DFT results

Br-adsorbed Ge(100) (θ = 4.7 Br/nm², clean starting surface: p(2×2), buckled dimers), removal of one surface atom as GeBr(g), surface area of 1.28 nm² per cell
functional: RPBE//r2SCAN+rVV10
remark: not checked against measurements; an upper bound
removal energy at the easiest site found, with any ligands taken from the surface: 2.84 eV

Ta_Zr point defect in suspended monolayer 1T-ZrSe2
functional: r2SCAN+rVV10
remark: not checked against measurements
formation energy when neutral (from bcc Ta and hcp Zr): 2.38 eV

diamond cubic elemental silicon, As–Pt complex (As_Si–Pt_Si), charge -1, spin 1, about C3v symmetry, nucleus: Si with 4 Si at 2.36 to 2.37 Å, 3.8 Å from the atom with the most spin, mean of 6 alike
functional: DD-PBE0 on HSE06 geometries
remark: the ground state is unsure; sensitive to the k-mesh; rough, as it's sensitive to the k-mesh; the isotropic part lacks core polarization
A_iso(²⁹Si): -18.8 MHz
axial component b of the ²⁹Si hyperfine tensor (A∥ = a + 2b): -1.68 MHz

α-quartz silicon(IV) oxide (space group P3221, No. 154), Cu interstitial (Cu_i), lowest-energy structure on the migration pathway
functional: HSE06
remark: not checked against measurements
lowest principal value of the defect elastic dipole, q = +1, Fermi energy at the valence-band maximum (expansion positive): 0.6 eV
intermediate principal value of the elastic dipole tensor (positive = expansive) for charge state +1, Fermi level at the VBM: 0.8 eV
most positive principal value of the elastic dipole tensor for charge state +1, Fermi level pinned at the VBM (positive for an expansive defect): 3.8 eV

gas-phase dissociative ionization e⁻ + Mo(dmae) → Mo⁺ + dmae + 2 e⁻, dmae: 2-dimethylaminoethoxo
functional: PBE0-D3(BJ)//ωB97X-D3(BJ)
remark: not checked against measurements
reaction threshold energy from thermochemistry at 0 K: 10.26 eV

HfCl4 on amorphous Si2N2O with 1.7 NH2/nm², 3.4 OH/nm² and 3.4 NH/nm², molecular adsorbate, areal density 0.85 nm⁻²
functional: ωB97M-V//r2SCAN+rVV10
remark: not checked against measurements; one small patch, and a learned potential made the glass; the surface is metastable, as it has a lower form
adsorption energy (negative if bound): -1.94 eV

CuAu-ordered GaAlAs2 (space group P-4m2), Ru on Ga's site, an ordered alloy
functional: r2SCAN
minimum Ru–As interatomic distance in charge state +1: 2.38 angstrom
magnitude of the Ru displacement from its lattice site for defect charge +1: 0.04 angstrom
minimum Ru–As interatomic distance in charge state 0: 2.40 angstrom
magnitude of the Ru displacement from its lattice site for defect charge 0: 0.03 angstrom
minimum Ru–As interatomic distance in charge state -1: 2.40 angstrom
magnitude of the Ru displacement from its lattice site for defect charge -1: 0.01 angstrom

cubic indium monophosphide (space group F-43m, No. 216), S substitutional on P (S_P), +1 charge state, excluding phonon scattering by free carriers
functional: HSE06 (partly with r2SCAN force constants) + T-matrix and Boltzmann transport
remark: the same calculation in r2SCAN missed its lab check on dopants that give free carriers; the defect's scattering is probably a little low
defect density threshold for 10% suppression of κph at T = 300 K: 2.1e+19 per cm³
defect density threshold for 50% suppression of κph at T = 300 K: 3.2e+20 per cm³

amorphous Si3N4 surface with 4.3 NH2 nm⁻² and 4.3 NH nm⁻², reaction N-H* + Ru(acac)3 → N-Ru(acac)2* + Hacac (Ru(acac)3 = tris(acetylacetonato)ruthenium) at a full inhibitor layer of acetic acid (bound by AcOH + NH2* → C2H3O2* + NH3; 4.3 per nm²), in-plane cell area 1.16 nm², pressure of the gas 10 Pa
functional: transition-state theory on r2SCAN+rVV10
remark: not checked against measurements; crowded by its periodic images; from a constrained structure, not a true saddle; its edge-sharing tetrahedra may be unusually reactive; one patch of a glass that a learned potential made; the final products' energy is unknown; the slab has a lower form; with estimated vibrations
log10(net TOF / s⁻¹) at 150 °C, without competing reactions: -38.4
log10(net TOF / s⁻¹) at 250 °C, without competing reactions: -31.8
log10(net TOF / s⁻¹) at 350 °C, without competing reactions: -27.3

clean (0001) surface of ruthenium, (2,4-dimethylpentadienyl)(ethylcyclopentadienyl)ruthenium adsorbed on a full inhibitor layer of butanethiol (bound by BuSH → C4H9S* + ½ H2; 5.7 per nm²), A = 1.57 nm² per cell
functional: transition-state theory on optB88-vdW//r2SCAN+rVV10
remark: not checked against measurements; with estimated vibrations
log10 of the molecular desorption rate constant in s⁻¹ at 150 °C: 11.9

wurtzite zinc monoxide, N substitutional on O (N_O), charge +1, spin 1, about C1 symmetry, nucleus: O with 4 Zn at 1.95 to 1.99 Å, 3.17 Å from the atom with the most spin
functional: HSE06
remark: this charge is never the stable one
¹⁷O isotropic hyperfine coupling constant: -2.58 MHz
anisotropic ¹⁷O hyperfine coupling constant b (A∥ = a + 2b): -3.36 MHz
¹⁷O quadrupole coupling constant: -0.78 MHz
EFG asymmetry parameter η: 0.34
net spin within the atom's Voronoi cell: 0.035 electrons
Ns↑ − Ns↓ in the atom's PAW sphere: 0.001 electrons

layered hexagonal (held flat) AlN with Ca on 16.7% of the cation sites and Hf on 16.7% of the cation sites, stress-free, one quasi-random Al32Ca8Hf8N48 cell
functional: PBEsol
remark: not checked against measurements
energy difference from the wurtzite phase, E − E_wurtzite: 118.4 meV per formula unit

non-crystalline In–Ga–Zn oxide with [In]:[Ga]:[Zn] = 1:3:6, O atom (bonded to 1 Ga and 2 Zn; 3.84 Å from the defect) at an O vacancy (charge +2; the missing O was bonded to 1 Ga and 2 Zn; nearest metals Zn at 1.9 Å, Ga at 2.4 Å, Zn at 2.5 Å, Ga at 2.8 Å and Zn at 3.6 Å)
functional: LAK on r2SCAN geometries
remark: such values missed their lab check; a learned potential made the glass
oxygen-17 quadrupolar coupling C_Q: 4.24 MHz

reaction [Cd(C3H4N2)(H2O)5]²⁺ ⇌ [Cd(C3H4N2)(OH)(H2O)4]⁺ + H⁺ in aqueous solution, ligand, in any protonation state: imidazole
functional: r2SCAN-D4/SMD//B3LYP-D4 with no outer waters and a literature proton hydration energy
remark: the same calculation in ωB97M-V/SMD missed its lab check; the method's mean absolute error on like measurements is 4.0 log units
acidity constant pK_a at 25 °C: 10.8

beta-Ga2O3 (space group C2/m), interstitial H, charge +1
functional: PBEsol
H-O bond length (2 nearest O atoms): 1.21 angstrom
H-Ga bond length (4 nearest Ga atoms): 2.43 angstrom

In–As oxidation by HO2⁻(aq) in InAs modeled as the In(OH)2(H2O)-AsH2 cluster, stepwise oxidation mechanism, 3 additional explicit waters, etchant concentration 1 mol/L
functional: PBE0-D3(BJ)/SMD//B3LYP-D4
remark: this method missed its lab check; the metal has fewer neighbors than in many solids, so may react far more easily than its film; the metal may hold too few waters; ωB97M-V's barriers on metals are below measured ones
Gibbs energy of activation at 25 °C taken as the largest increase from the reactants or any preceding minimum: 93.8 kJ/mol
lg(k/s⁻¹) per bond from Eyring theory at 25 °C and c(etchant) = 1 mol/L: -3.6

aqueous Si-N acid hydrolysis of Si(NHSiH3)2F-NHSiH3 (SiN cluster model) with H3O⁺, plus 3 explicit H2O, etchant conc. 1 M, proceeding associatively on a path other than the lowest found
functional: r2SCAN-D4/SMD//B3LYP-D4
remark: this method missed its lab check; ωB97M-V's Si-N barriers are far below those from measured etch rates
Gibbs energy of activation at 25 °C taken as the largest increase from the reactants or any preceding minimum: 52.9 kJ/mol

SiGe (F-43m) with Sb on 3.7% of the Si sites (8.7×10²⁰ cm⁻³), ordered alloy, periodic array of neutral dopants, at the undoped r2SCAN lattice, no spin-orbit coupling
functional: LAK on r2SCAN geometries
remark: not checked against measurements
position of the L conduction-band minimum relative to Ec before doping: 0.451 eV
dopant-induced change in the L-valley offset from the conduction band edge: -0.006 eV

zinc-blende SiGe (space group F-43m), Cr on Si's site, an ordered alloy, net spin 2 μB at charge 0 and 3 μB at charge -1
functional: DD-r2SCAN
remark: may be a broken-symmetry spin state
(-/0) acceptor level above the valence band: 0.68 eV
(-/0) acceptor level below the conduction band: 0.42 eV

iPrOH adsorbed on bare monoclinic ZrO2(-111), molecular adsorbate, areal density 0.75 nm⁻²
functional: ωB97M-V//r2SCAN+rVV10
adsorption energy (negative if bound): -1.58 eV

aqueous [Zn(C2O4)(H2O)4], octahedral, singlet, ligand bound by 2 carboxyl O; ligand, in any protonation state: oxalate
functional: ωB97M-V/SMD//B3LYP-D4 with 12 explicit outer waters
total IAO charge on the outer water molecules: 0.09 e

wurtzite ZnO with Cd on 8.33% of the cation sites, stress-free, one quasi-random Zn44Cd4O48 cell
functional: PBEsol
remark: not checked against measurements; the gap is narrow, which makes responses unsure
c-axis longitudinal speed of sound under open-circuit conditions: 6.13 km/s

amorphous Al2O3 with 7.2 OH per nm², Cl atom (no bond to the surface; accepting 4 H bonds from O) of reacted SiMe2Cl2 (split into C2H6ClSi (on O) and Cl (with no bond to the surface)), coverage 0.90 per nm²
functional: r2SCAN ΔSCF on r2SCAN+rVV10 geometries
remark: not checked against measurements; one small patch, and a learned potential made the glass; the surface is metastable, as it has a lower form; other products may be lower
core-level Cl 2p3/2 binding-energy shift (relative to Cl bonded to Si in gaseous SiMe2Cl2): -2.78 eV
initial-state part of the Cl 2p3/2 shift (relative to Cl bonded to Si in gaseous SiMe2Cl2): -1.55 eV
final-state (screening) part of the Cl 2p3/2 shift (relative to Cl bonded to Si in gaseous SiMe2Cl2): -1.23 eV

amorphous In-Ga-Zn oxide (In:Ga:Zn = 2:1:2), O atom (bonded to 4 In at 2.14 to 2.28 Å), defect-free, quenched sample 4
functional: r2SCAN
remark: such values missed their lab check; a learned potential made the glass
oxygen-17 quadrupolar coupling C_Q: -1.95 MHz
EFG asymmetry parameter η: 0.38